First-principles data

At the r²SCAN+rVV10 level, HBr adsorbed on amorphous SiO2 with 4.1 F per nm² (coverage 0.69 per nm², intact) (remark: one small patch, and a learned potential made the glass; the surface is metastable, as it has a lower form) shows a shortest nonbonded distance from Br of the adsorbed species to O of the substrate surface of 3.19 Å and a maximum change in Br–H bond length upon adsorption of 0.005 Å.